According to DFT (PBEsol), the (201) surface of Sn₇GaV₁₄Nb₁₀H₂ (space group Cmmm) has a surface energy of 2.02 J/m2.